Relaxed structures from a DFT study of a free-standing (111) film of 6 cation layers cut from polar orthorhombic (Pca21) HfO2; polar axis c, with 1 × (OH⁻ added on the positive face and H⁺ added on the negative face), doped with 2 La for Hf and 1 O vacancy per 45 Å² cell

They can include metastable forms, forms that only their symmetry keeps from distorting, and reference structures, such as a clean host or a free molecule. Many lattices were held, and may come from another functional. Learned potentials proposed many of the starting structures, and made any amorphous part.

A film (2 H, 22 Hf, 2 La and 48 O atoms), relaxed in r2SCAN+rVV10:
74
Lattice="7.1084 0 0 3.5377 6.319 0 0 0 32.6" pbc="T T F"
H 5.614 5.202 7.004
O 5.612 4.455 7.613
O 0.703 0.247 8.08
O 8.635 5.58 8.097
O 3.591 2.444 8.267
Hf 3.55 4.768 8.749
Hf 5.18 1.186 9.016
Hf 1.785 1.629 9.024
O 6.82 2.478 9.018
Hf 7.098 4.526 9.126
O 3.297 0.218 9.647
O 9.01 3.629 9.795
O 4.984 4.547 10.103
O 9.826 6.237 10.256
O 4.576 1.945 10.932
O 1.541 1.321 11.029
O 7.169 4.52 11.309
Hf 3.417 0.366 11.784
Hf 5.288 3.592 11.898
Hf 8.737 3.26 11.956
Hf 7.091 0.134 12.076
O 3.294 4.366 12.213
O 6.881 2.194 12.574
O 5.404 5.641 12.762
O 5.092 0.092 12.879
O 2.792 1.901 13.135
O 8.096 3.945 13.899
O 5.09 3.3 13.984
O 7.165 0.209 14.307
Hf 6.95 2.361 14.708
Hf 8.839 5.599 14.81
Hf 5.168 5.238 14.902
O 3.321 0.041 15.03
Hf 3.504 2.138 15.025
O 3.293 4.194 15.507
O 5.376 1.334 15.703
O 1.522 2.08 15.839
O 6.345 3.906 16.067
O 4.605 5.92 16.833
O 8.62 5.34 16.913
O 3.562 2.178 17.281
Hf 3.368 4.367 17.616
Hf 5.165 0.897 17.842
Hf 1.699 1.292 17.813
Hf 7.004 4.18 17.945
O 6.855 2.056 17.998
O 6.79 6.228 18.428
O 8.878 3.455 18.678
O 4.996 3.878 18.715
O 10.108 5.923 18.931
O 4.847 1.284 19.931
O 1.668 1.21 20.001
O 6.951 4.391 20.152
Hf 3.302 0.064 20.614
Hf 5.199 3.256 20.69
Hf 6.872 0.232 20.843
Hf 8.539 3.246 20.886
O 6.832 2.192 21.214
O 4.855 5.288 21.273
O 3.339 2.804 21.374
O 8.832 5.37 21.388
O 3.108 0.369 22.625
O 5.266 3.352 22.841
O 8.534 3.182 22.977
O 7.102 0.352 23.059
Hf 3.37 2.45 23.523
Hf 5.057 5.316 23.459
La 8.597 5.549 23.839
La 6.83 2.397 24.402
O 3.491 4.315 24.403
O 4.747 1.429 24.649
O 6.542 4.765 24.716
O 1.987 1.457 24.934
H 2.543 1.031 25.596

A film (2 H, 22 Hf, 2 La and 48 O atoms), relaxed in r2SCAN+rVV10:
74
Lattice="7.1084 0 0 3.5377 6.319 0 0 0 32.5" pbc="T T F"
H 5.624 5.19 6.996
O 5.623 4.442 7.604
O 0.712 0.234 8.07
O 8.646 5.566 8.087
O 3.601 2.431 8.257
Hf 3.56 4.754 8.739
Hf 5.191 1.172 9.006
Hf 1.795 1.615 9.014
O 6.83 2.464 9.01
Hf 7.109 4.512 9.117
O 3.307 0.204 9.636
O 9.02 3.616 9.786
O 4.994 4.533 10.093
O 9.836 6.223 10.247
O 4.586 1.931 10.921
O 1.55 1.308 11.019
O 7.179 4.506 11.3
Hf 3.427 0.352 11.774
Hf 8.746 3.247 11.946
Hf 5.298 3.579 11.887
Hf 7.1 0.121 12.068
O 3.304 4.352 12.205
O 6.891 2.181 12.566
O 5.414 5.628 12.751
O 5.102 0.079 12.87
O 2.804 1.89 13.121
O 8.101 3.932 13.892
O 5.103 3.287 13.974
O 7.177 0.197 14.301
Hf 6.956 2.35 14.7
Hf 8.85 5.582 14.805
Hf 5.181 5.223 14.894
O 3.33 0.03 15.019
Hf 3.519 2.128 15.006
O 3.306 4.181 15.494
O 5.386 1.318 15.692
O 1.535 2.065 15.818
O 6.34 3.889 16.074
O 4.628 5.899 16.829
O 8.62 5.317 16.897
O 3.576 2.179 17.264
Hf 3.387 4.343 17.609
Hf 5.172 0.881 17.823
Hf 1.708 1.292 17.777
O 6.866 2.045 17.983
Hf 6.989 4.171 17.968
O 6.811 6.249 18.411
O 8.877 3.448 18.674
O 4.988 3.868 18.775
O 10.097 5.904 18.875
O 1.644 1.191 19.965
O 4.933 1.261 19.95
O 6.968 4.445 20.158
Hf 3.304 0.125 20.587
Hf 6.877 0.304 20.733
Hf 5.199 3.319 20.815
Hf 8.571 3.287 20.881
O 6.865 2.252 21.233
O 3.338 2.665 21.348
O 4.839 5.337 21.3
O 8.961 5.303 21.368
O 3.342 0.04 22.611
O 6.912 0.314 22.874
O 8.431 3.416 22.999
O 5.355 3.46 22.987
Hf 5.015 5.482 23.498
Hf 8.766 5.468 23.514
La 3.353 2.264 23.81
La 6.898 2.197 24.367
O 3.333 4.619 24.414
O 1.663 0.835 24.687
O 5.036 0.834 24.678
O 6.908 4.807 24.799
H 6.903 5.467 25.504

A film (2 H, 22 Hf, 2 La and 48 O atoms), relaxed in r2SCAN+rVV10:
74
Lattice="7.1084 0 0 3.5377 6.319 0 0 0 33" pbc="T T F"
H 5.62 5.341 7.002
O 5.62 4.593 7.609
O 0.706 0.384 8.075
O 8.645 5.713 8.091
O 3.6 2.581 8.262
Hf 3.556 4.903 8.745
Hf 5.19 1.321 9.011
Hf 1.793 1.764 9.018
O 6.828 2.615 9.015
Hf 7.107 4.662 9.12
O 3.305 0.354 9.639
O 9.019 3.764 9.791
O 4.991 4.686 10.1
O 6.293 0.053 10.254
O 4.586 2.082 10.924
O 1.546 1.454 11.022
O 7.177 4.655 11.302
Hf 3.427 0.5 11.775
Hf 8.744 3.395 11.949
Hf 5.297 3.73 11.892
Hf 7.1 0.269 12.075
O 3.303 4.501 12.21
O 6.889 2.33 12.571
O 5.417 5.777 12.764
O 5.097 0.229 12.878
O 2.806 2.036 13.118
O 8.103 4.084 13.891
O 5.104 3.447 13.98
O 7.177 0.34 14.3
Hf 6.958 2.5 14.704
Hf 8.854 5.728 14.81
Hf 5.176 5.376 14.909
Hf 3.526 2.282 14.999
O 3.323 0.18 15.055
O 3.311 4.327 15.511
O 5.388 1.457 15.676
O 1.539 2.214 15.802
O 6.345 4.044 16.085
O 4.544 6.073 16.848
O 8.642 5.443 16.901
O 3.606 2.341 17.226
Hf 3.381 4.489 17.63
Hf 5.165 1.057 17.817
Hf 1.741 1.415 17.76
O 6.856 2.173 17.972
Hf 7.078 4.283 17.959
O 3.313 0.008 18.445
O 8.935 3.461 18.63
O 5.075 4.211 18.748
O 9.862 6.029 19.002
O 1.508 1.141 19.841
O 4.561 1.755 19.756
O 7.149 4.328 20.213
Hf 3.418 0.192 20.587
Hf 5.266 3.435 20.663
Hf 8.717 3.004 20.833
Hf 10.518 6.298 20.857
O 3.289 4.171 20.975
O 6.768 2.034 21.338
O 5.312 5.505 21.509
O 8.601 6.165 21.727
O 2.84 1.651 21.935
O 5.202 3.32 22.866
O 8.277 3.48 22.859
O 7.229 0.263 23.135
Hf 6.76 2.178 23.477
Hf 4.992 5.201 23.588
La 3.216 2.182 24.125
La 8.71 5.457 24.086
O 6.454 6.029 24.531
O 5.343 1.414 24.704
O 3.605 4.422 24.774
O 7.961 2.592 25.181
H 7.583 2.249 25.998

A film (2 H, 22 Hf, 2 La and 48 O atoms), relaxed in r2SCAN+rVV10:
74
Lattice="7.1084 0 0 3.5377 6.319 0 0 0 32.4" pbc="T T F"
H 5.646 5.282 7.02
O 5.645 4.534 7.628
O 0.731 0.326 8.096
O 8.67 5.655 8.11
O 3.625 2.522 8.281
Hf 3.581 4.844 8.763
Hf 5.215 1.263 9.03
Hf 1.818 1.705 9.04
O 6.853 2.557 9.035
Hf 7.133 4.604 9.14
O 3.331 0.296 9.66
O 9.045 3.706 9.811
O 5.017 4.629 10.117
O 9.855 6.313 10.274
O 4.613 2.023 10.943
O 1.571 1.397 11.044
O 7.202 4.596 11.322
Hf 3.454 0.443 11.798
Hf 5.323 3.673 11.907
Hf 8.771 3.338 11.972
Hf 7.121 0.21 12.095
O 3.33 4.443 12.226
O 6.914 2.272 12.591
O 5.442 5.721 12.783
O 5.122 0.17 12.904
O 2.836 1.98 13.14
O 8.131 4.027 13.913
O 5.127 3.39 13.995
O 7.198 0.279 14.322
Hf 6.979 2.439 14.716
Hf 8.876 5.67 14.846
Hf 5.196 5.317 14.921
Hf 3.559 2.23 15.024
O 3.344 0.123 15.082
O 3.339 4.269 15.548
O 5.413 1.404 15.699
O 1.567 2.151 15.806
O 6.375 3.987 16.088
O 8.677 5.402 16.937
O 4.576 6.006 16.869
O 3.632 2.288 17.26
Hf 1.767 1.357 17.742
Hf 3.418 4.447 17.687
Hf 5.2 1.006 17.867
O 6.893 2.113 17.968
Hf 7.078 4.222 17.958
O 6.867 6.274 18.443
O 8.94 3.403 18.623
O 5.115 4.127 18.774
O 9.888 5.993 19.064
O 1.536 1.08 19.833
O 4.612 1.678 19.832
O 7.169 4.281 20.215
Hf 3.39 0.103 20.549
Hf 8.723 2.958 20.732
Hf 5.285 3.392 20.772
O 3.304 4.117 20.903
Hf 10.56 6.289 20.954
O 6.873 2.051 21.409
O 5.318 5.479 21.531
O 8.509 5.994 21.772
O 2.866 1.566 21.941
O 8.673 3.491 22.821
O 5.034 3.216 22.936
O 6.948 0.136 23.16
Hf 3.239 2.484 23.671
Hf 8.838 5.321 23.691
La 6.949 2.312 23.937
La 5.209 5.465 24.028
O 4.687 1.009 24.606
O 1.924 1.408 24.745
O 3.201 4.291 24.686
O 7.243 4.669 24.723
H 4.181 0.726 25.38

A film (2 H, 22 Hf, 2 La and 48 O atoms), relaxed in r2SCAN+rVV10:
74
Lattice="7.1084 0 0 3.5377 6.319 0 0 0 33" pbc="T T F"
H 5.64 5.285 7.025
O 5.638 4.539 7.636
O 0.723 0.332 8.103
O 8.662 5.661 8.117
O 3.616 2.528 8.287
Hf 3.574 4.85 8.771
Hf 5.207 1.269 9.037
Hf 1.81 1.711 9.047
O 6.846 2.563 9.042
Hf 7.125 4.61 9.147
O 3.323 0.302 9.667
O 9.037 3.712 9.819
O 5.009 4.634 10.126
O 6.309 0 10.282
O 4.605 2.029 10.951
O 1.563 1.402 11.051
O 7.194 4.602 11.33
Hf 3.446 0.448 11.805
Hf 5.315 3.678 11.917
Hf 8.763 3.343 11.979
Hf 7.114 0.215 12.102
O 3.322 4.449 12.236
O 6.906 2.277 12.599
O 5.434 5.726 12.791
O 5.114 0.176 12.91
O 2.826 1.985 13.147
O 8.123 4.031 13.92
O 5.119 3.395 14.005
O 7.191 0.285 14.329
Hf 6.972 2.445 14.726
Hf 5.19 5.323 14.932
Hf 8.869 5.674 14.851
Hf 3.549 2.234 15.03
O 3.338 0.129 15.088
O 3.331 4.274 15.554
O 5.406 1.409 15.707
O 1.559 2.158 15.819
O 6.366 3.99 16.099
O 8.664 5.405 16.94
O 4.573 6.013 16.878
O 3.622 2.29 17.267
Hf 3.409 4.446 17.688
Hf 1.758 1.366 17.76
Hf 5.191 1.011 17.865
O 6.884 2.117 17.979
Hf 7.072 4.224 17.972
O 6.863 6.277 18.46
O 8.933 3.413 18.64
O 5.103 4.136 18.785
O 9.891 5.997 19.049
O 4.607 1.686 19.832
O 1.54 1.103 19.858
O 7.156 4.274 20.228
Hf 3.401 0.12 20.561
Hf 8.714 2.982 20.786
Hf 5.279 3.39 20.782
O 3.302 4.121 20.908
Hf 10.577 6.273 20.921
O 6.843 2.016 21.423
O 5.342 5.487 21.531
O 8.538 5.981 21.744
O 2.863 1.598 21.973
O 5.025 3.276 22.939
O 8.557 3.523 22.872
O 7.01 0.027 23.121
Hf 8.881 5.372 23.689
Hf 3.266 2.386 23.763
La 6.858 2.176 23.89
La 5.265 5.44 23.996
O 4.636 0.897 24.35
O 1.815 1.357 24.728
O 3.233 4.279 24.705
O 7.336 4.5 25.063
H 7.576 4.689 25.975

A film (2 H, 22 Hf, 2 La and 48 O atoms), relaxed in r2SCAN+rVV10:
74
Lattice="7.1084 0 0 3.5377 6.319 0 0 0 33.1" pbc="T T F"
H 5.552 5.115 7.009
O 5.56 4.349 7.594
O 0.665 0.134 8.055
O 8.586 5.463 8.072
O 3.537 2.356 8.244
Hf 3.507 4.657 8.73
O 6.789 2.372 8.937
Hf 5.144 1.085 8.966
Hf 1.731 1.535 8.991
Hf 7.041 4.413 9.108
O 3.242 0.118 9.598
O 8.958 3.536 9.79
O 4.943 4.43 10.096
O 9.791 6.127 10.207
O 4.612 1.817 10.872
O 1.482 1.252 11.006
O 7.084 4.388 11.311
Hf 3.372 0.267 11.712
Hf 8.684 3.157 11.933
Hf 5.203 3.5 11.918
Hf 6.98 0.053 12.042
O 3.263 4.278 12.172
O 6.778 2.109 12.521
O 5.324 5.687 12.774
O 8.493 6.087 12.84
O 3.023 1.86 12.987
O 8.284 3.556 14.019
O 5.274 3.455 14.111
O 6.933 0.251 14.242
Hf 6.846 2.229 14.693
Hf 3.325 2.407 14.913
Hf 4.965 5.438 14.938
Hf 8.726 5.476 14.855
O 3.258 4.364 15.191
O 1.739 1.235 15.393
O 4.901 1.222 15.371
O 6.863 5.203 15.636
O 6.865 2.669 16.721
O 4.781 5.355 17.032
O 8.908 5.357 17.051
O 3.327 2.675 17.152
Hf 6.919 4.563 17.663
La 1.505 1.324 17.872
La 5.123 1.371 17.918
Hf 3.277 4.448 18.277
O 6.867 6.289 18.767
O 8.479 3.603 18.853
O 5.337 3.758 18.854
O 6.797 0.062 19.101
O 4.676 1.682 20.238
O 1.621 1.343 20.261
O 3.306 4.235 20.558
O 7.055 4.504 20.744
Hf 3.363 0.276 20.891
Hf 5.298 3.488 20.969
Hf 7.053 0.197 21.117
Hf 8.638 3.246 21.093
O 6.851 2.137 21.735
O 5.157 5.579 21.802
O 8.718 6.108 21.912
O 2.891 1.949 22.265
O 5.091 3.357 23.072
O 8.169 3.821 23.11
O 7.142 0.222 23.442
Hf 6.944 2.292 23.948
Hf 5.051 5.172 23.916
Hf 8.801 5.638 23.875
O 6.786 6.216 24.07
Hf 3.341 2.186 24.161
O 5.189 1.31 24.683
O 3.231 4.32 24.661
O 1.517 1.908 24.957
O 6.196 3.853 25.267
H 6.625 4.09 26.091

A film (2 H, 22 Hf, 2 La and 48 O atoms), relaxed in r2SCAN+rVV10:
74
Lattice="7.1084 0 0 3.5377 6.319 0 0 0 33.1" pbc="T T F"
H 5.606 5.207 7.025
O 5.612 4.436 7.604
O 0.74 0.225 8.06
O 8.615 5.577 8.085
O 3.576 2.442 8.263
Hf 3.556 4.76 8.738
Hf 5.17 1.187 8.987
Hf 1.771 1.635 9.016
O 6.83 2.461 8.955
Hf 7.082 4.508 9.126
O 3.284 0.21 9.647
O 8.996 3.645 9.805
O 4.982 4.496 10.105
O 9.86 6.218 10.192
O 4.657 1.914 10.909
O 1.524 1.376 11.031
O 7.124 4.473 11.336
Hf 3.416 0.361 11.756
Hf 5.25 3.594 11.944
Hf 7.027 0.147 12.025
Hf 8.717 3.268 11.971
O 3.301 4.357 12.213
O 6.833 2.177 12.611
O 5.341 5.741 12.705
O 8.598 6.241 12.805
O 3.01 1.952 13.052
O 8.2 3.783 14.015
O 5.286 3.541 14.164
O 7.02 0.196 14.257
Hf 6.946 2.279 14.76
Hf 8.788 5.552 14.835
Hf 5.062 5.473 14.875
Hf 3.465 2.221 14.998
O 6.901 6.165 14.999
O 5.239 1.345 15.505
O 1.593 1.504 15.475
O 3.272 4.28 15.532
O 6.915 2.878 16.888
O 5.091 5.365 16.949
O 8.642 5.326 17.022
O 3.426 2.427 17.163
Hf 3.354 4.406 17.731
La 1.559 1.263 17.905
La 5.223 1.321 18.007
Hf 7.047 4.427 18.239
O 3.371 0.026 18.855
O 8.839 3.541 18.929
O 5.132 3.777 18.913
O 10.377 6.11 19.07
O 1.57 1.239 20.299
O 4.638 1.679 20.283
O 7.069 4.346 20.449
Hf 3.379 0.232 20.939
Hf 5.266 3.412 21.042
Hf 7.097 0.024 21.144
Hf 8.686 3.141 21.148
O 3.308 4.218 21.129
O 6.829 2.033 21.751
O 5.323 5.496 21.868
O 8.663 6.074 21.93
O 2.843 1.804 22.335
O 5.074 3.231 23.13
O 8.047 3.782 23.073
O 7.155 0.091 23.419
Hf 6.922 2.176 23.941
Hf 8.798 5.53 23.886
Hf 5.061 5.056 23.96
Hf 3.351 2.059 24.216
O 6.782 6.114 24.219
O 5.217 1.18 24.706
O 3.2 4.211 24.671
O 1.499 1.85 24.956
O 6.162 3.717 25.304
H 6.661 3.994 26.075

A film (2 H, 22 Hf, 2 La and 48 O atoms), relaxed in r2SCAN+rVV10:
74
Lattice="7.1084 0 0 3.5377 6.319 0 0 0 33.1" pbc="T T F"
H 5.646 5.253 7.017
O 5.652 4.487 7.602
O 0.741 0.271 8.021
O 8.676 5.564 8.088
O 3.601 2.484 8.22
Hf 3.584 4.801 8.716
O 6.882 2.506 8.917
Hf 5.244 1.212 8.956
Hf 1.814 1.661 8.975
Hf 7.131 4.536 9.12
O 3.311 0.244 9.583
O 9.052 3.646 9.828
O 5.014 4.575 10.084
O 9.915 6.282 10.202
O 4.694 1.957 10.798
O 1.525 1.374 11.009
O 7.167 4.509 11.328
Hf 3.425 0.38 11.691
Hf 8.757 3.233 11.939
Hf 5.207 3.622 11.869
Hf 7.049 0.211 12.088
O 3.262 4.459 12.218
O 6.826 2.324 12.609
O 5.081 0.036 12.743
O 5.39 5.762 12.758
O 3.159 2.026 12.88
O 5.09 3.535 14.001
O 8.577 3.274 14.268
O 7.177 0.477 14.405
Hf 6.72 2.496 14.752
Hf 3.387 2.449 14.885
Hf 5.052 5.457 15.011
La 8.565 5.594 14.955
O 2.919 0.518 15.113
O 5.145 1.621 15.661
O 3.44 4.33 15.771
O 6.574 4.274 15.969
O 4.62 6.035 17.039
O 3.028 2.334 17.179
O 8.648 5.352 17.292
O 7.181 2.311 17.449
Hf 3.346 4.482 17.857
La 5.11 1.317 18.029
Hf 7.125 4.284 18.146
Hf 1.634 1.271 18.187
O 5.106 3.796 18.762
O 6.724 6.26 18.841
O 8.897 3.497 19.051
O 10.293 6.148 19.224
O 1.532 1.244 20.262
O 4.474 1.734 20.287
O 7.017 4.307 20.442
Hf 3.326 0.183 20.925
Hf 5.227 3.408 21.054
Hf 7.042 0.016 21.198
Hf 8.651 3.145 21.173
O 3.279 4.21 21.215
O 6.778 2.018 21.756
O 5.292 5.49 21.882
O 8.599 6.077 21.945
O 2.733 1.754 22.358
O 5.026 3.208 23.119
O 7.97 3.786 23.096
O 7.104 0.078 23.463
Hf 8.738 5.518 23.908
Hf 6.865 2.163 23.958
Hf 5.007 5.029 23.972
Hf 3.277 2.033 24.224
O 6.718 6.092 24.27
O 5.152 1.17 24.709
O 3.144 4.185 24.67
O 1.436 1.854 24.986
O 6.084 3.689 25.32
H 6.588 3.979 26.083

A film (2 H, 22 Hf, 2 La and 48 O atoms), relaxed in r2SCAN+rVV10:
74
Lattice="7.1084 0 0 3.5377 6.319 0 0 0 33" pbc="T T F"
H 6.17 5.586 7.024
O 5.652 5.403 7.814
O 3.554 2.206 8.241
O 8.505 5.667 8.234
O 6.543 2.572 8.706
La 3.419 4.463 8.725
La 1.522 1.319 9.09
Hf 5.036 1.202 9.23
Hf 7.037 4.526 9.381
O 8.783 3.534 9.987
O 3.429 0.16 10.062
O 5.127 4.536 10.229
O 6.592 0.201 10.255
O 4.576 2.017 11.14
O 1.591 1.332 11.388
O 7.169 4.519 11.606
Hf 3.414 0.403 12.092
Hf 5.289 3.647 12.114
Hf 8.733 3.265 12.179
O 3.286 4.433 12.244
Hf 7.109 0.192 12.256
O 6.862 2.236 12.815
O 5.382 5.668 13.006
O 5.146 0.116 13.077
O 2.861 2.003 13.392
O 8.144 3.985 14.139
O 5.103 3.381 14.22
O 7.187 0.256 14.53
Hf 6.968 2.419 14.934
Hf 8.871 5.648 15.047
O 3.346 0.095 15.246
Hf 5.182 5.298 15.151
Hf 3.547 2.217 15.267
O 3.323 4.255 15.773
O 5.404 1.38 15.923
O 1.548 2.124 16.049
O 6.36 3.962 16.313
O 8.647 5.38 17.145
O 4.577 5.994 17.093
O 3.614 2.256 17.489
Hf 3.396 4.423 17.897
Hf 1.747 1.347 17.999
Hf 5.185 0.976 18.073
O 6.872 2.099 18.224
Hf 7.075 4.209 18.186
O 6.859 6.253 18.702
O 8.931 3.394 18.866
O 5.086 4.122 18.988
O 9.909 5.973 19.245
O 4.589 1.652 20.028
O 1.559 1.08 20.108
O 7.143 4.261 20.418
Hf 3.395 0.106 20.812
Hf 5.294 3.317 20.939
Hf 8.704 3.003 21.066
Hf 3.516 6.23 21.11
O 3.305 4.099 21.155
O 6.851 1.923 21.656
O 5.357 5.396 21.787
O 8.639 6.069 21.893
O 2.841 1.649 22.207
O 5.093 3.111 23.023
O 8.07 3.674 22.984
O 3.591 6.299 23.356
Hf 8.797 5.422 23.811
Hf 6.93 2.069 23.855
Hf 5.074 4.937 23.866
Hf 3.362 1.942 24.102
O 6.788 6.001 24.163
O 5.221 1.08 24.625
O 3.222 4.087 24.575
O 1.517 1.748 24.853
O 6.177 3.603 25.209
H 6.676 3.893 25.976

A film (2 H, 22 Hf, 2 La and 48 O atoms), relaxed in r2SCAN+rVV10:
74
Lattice="7.1084 0 0 3.5377 6.319 0 0 0 33.3" pbc="T T F"
H 4.346 5.659 7.013
O 4.465 5.806 7.954
O 3.453 2.784 8.452
O 8.708 5.401 8.549
O 7.021 2.832 8.721
La 1.673 1.451 9.285
La 5.212 1.472 9.253
Hf 3.376 4.608 9.331
Hf 7.295 4.529 9.761
O 3.423 0.172 10.227
O 5.202 4.253 10.304
O 6.821 0.07 10.544
O 9.027 3.657 10.471
O 4.642 1.991 11.563
O 1.653 1.398 11.671
O 7.214 4.536 11.897
Hf 3.488 0.441 12.315
Hf 5.352 3.654 12.421
Hf 7.191 0.228 12.571
Hf 8.826 3.281 12.567
O 3.4 4.449 12.595
O 6.934 2.257 13.142
O 5.457 5.702 13.283
O 5.201 0.081 13.367
O 2.906 1.99 13.724
O 5.171 3.391 14.522
O 8.199 3.998 14.479
O 7.253 0.274 14.842
Hf 7.027 2.43 15.264
Hf 5.247 5.313 15.45
Hf 8.934 5.672 15.354
O 3.407 0.105 15.578
Hf 3.608 2.226 15.586
O 3.388 4.269 16.076
O 5.465 1.389 16.237
O 1.611 2.141 16.371
O 6.404 3.97 16.632
O 4.637 6.006 17.4
O 8.71 5.385 17.457
O 3.679 2.266 17.804
Hf 3.46 4.433 18.204
Hf 1.81 1.353 18.315
Hf 5.247 0.981 18.39
O 6.932 2.106 18.537
Hf 7.137 4.216 18.5
O 6.922 6.26 19.015
O 8.995 3.401 19.18
O 5.147 4.134 19.304
O 9.972 5.979 19.558
O 4.652 1.659 20.341
O 1.621 1.087 20.422
O 7.206 4.268 20.732
Hf 3.457 0.113 21.126
Hf 5.355 3.325 21.252
Hf 8.766 3.011 21.379
Hf 3.579 6.236 21.424
O 3.367 4.106 21.472
O 6.914 1.93 21.969
O 5.42 5.403 22.102
O 8.702 6.076 22.206
O 2.904 1.656 22.52
O 5.155 3.116 23.336
O 8.13 3.682 23.297
O 3.653 6.306 23.669
Hf 8.859 5.428 24.125
Hf 6.991 2.075 24.168
Hf 5.137 4.943 24.179
Hf 3.424 1.948 24.416
O 6.85 6.007 24.478
O 5.284 1.086 24.941
O 3.283 4.093 24.886
O 1.579 1.755 25.165
O 6.238 3.609 25.522
H 6.738 3.901 26.287

A film (2 H, 22 Hf, 2 La and 48 O atoms), relaxed in r2SCAN+rVV10:
74
Lattice="7.1084 0 0 3.5377 6.319 0 0 0 32.9" pbc="T T F"
H 1.945 0.266 6.976
O 1.386 0.023 7.72
O 3.129 2.295 8.124
O 8.429 5.471 8.119
O 7.149 2.61 8.47
La 3.413 4.609 8.549
La 5.125 1.423 8.965
Hf 1.622 1.532 9.234
Hf 7.23 4.476 9.401
O 3.206 0.147 9.93
O 5.276 3.98 9.887
O 6.942 0.21 10.113
O 8.94 3.562 10.076
O 1.639 1.438 11.33
O 4.609 1.915 11.259
O 7.192 4.557 11.554
Hf 3.436 0.41 11.996
Hf 5.324 3.625 12.022
O 3.38 4.445 12.138
Hf 7.144 0.227 12.18
Hf 8.798 3.317 12.205
O 6.898 2.255 12.768
O 5.384 5.687 12.904
O 5.193 0.033 12.993
O 2.844 1.997 13.377
O 5.126 3.383 14.147
O 8.16 3.999 14.124
O 7.22 0.275 14.476
Hf 6.989 2.425 14.89
Hf 8.903 5.672 14.996
Hf 5.206 5.304 15.079
O 3.37 0.098 15.184
Hf 3.567 2.226 15.224
O 3.349 4.267 15.711
O 5.425 1.384 15.871
O 1.568 2.141 16.012
O 6.36 3.965 16.265
O 4.6 6.001 17.033
O 8.667 5.383 17.094
O 3.638 2.262 17.439
Hf 3.42 4.43 17.842
Hf 1.767 1.35 17.949
Hf 5.206 0.979 18.027
Hf 7.094 4.212 18.133
O 6.89 2.104 18.175
O 6.88 6.257 18.651
O 8.953 3.399 18.816
O 5.105 4.13 18.94
O 9.933 5.976 19.192
O 4.611 1.655 19.977
O 1.579 1.083 20.059
O 7.164 4.264 20.367
Hf 3.415 0.109 20.762
Hf 5.314 3.322 20.889
Hf 8.724 3.008 21.015
O 3.325 4.103 21.108
Hf 3.538 6.233 21.06
O 6.872 1.927 21.606
O 5.378 5.4 21.738
O 8.66 6.073 21.841
O 2.863 1.653 22.156
O 8.09 3.678 22.934
O 5.114 3.115 22.973
O 3.612 6.303 23.304
Hf 6.951 2.073 23.805
Hf 5.095 4.941 23.816
Hf 8.819 5.426 23.761
Hf 3.383 1.945 24.051
O 6.81 6.005 24.116
O 3.243 4.091 24.524
O 5.243 1.084 24.575
O 1.539 1.751 24.801
O 6.198 3.606 25.16
H 6.699 3.9 25.924
